Simulation summary

According to rev-vdW-DF2, the reaction CH2CH(CH)O* → CH2CH(C)O* + H* on Mo(321) has a C-H distance in the transition state (breaking bond) of 1.49 Å, a magnitude of the transition state's imaginary frequency (rigid slab) of 862 cm-1, a net Bader charge on the adsorbate in the transition state of -1.93 e and a zero-point correction to the forward barrier of -0.16 eV.
According to rev-vdW-DF2, the reaction Ru(CH2CHCH2)2(cod)* + O* → Ru(CH2CHCH2)(CH2CCH2)(cod)* + OH* on Ru(0001) (cod: 1,5-cyclooctadiene) has a C-H distance in the transition state (breaking bond) of 1.42 Å, a H-O distance in the transition state (forming bond) of 1.24 Å, a magnitude of the transition state's imaginary frequency (rigid slab) of 1389 cm-1, a net Bader charge on the adsorbate in the transition state of -0.94 e and a zero-point correction to the forward barrier of -0.20 eV.
According to rev-vdW-DF2, the reaction Rh(C2H4)2(Cp)* → Rh(cyclo[CCHCHCHCH])(C2H4)2* + H* on Rh(111) has a C-H distance in the transition state (breaking bond) of 1.56 Å, a magnitude of the transition state's imaginary frequency (rigid slab) of 820 cm-1, a net Bader charge on the adsorbate in the transition state of 0.08 e and a zero-point correction to the forward barrier of -0.13 eV.
At the rev-vdW-DF2 level, the reaction hfac* → CF3C(O)CC(CF3)O* + H* on Ir(211) (hfac: hexafluoroacetylacetonate) shows a C-H distance in the transition state (breaking bond) of 1.44 Å, a magnitude of the transition state's imaginary frequency (rigid slab) of 664 cm-1, a net Bader charge on the adsorbate in the transition state of -0.70 e and a zero-point correction to the forward barrier of -0.12 eV.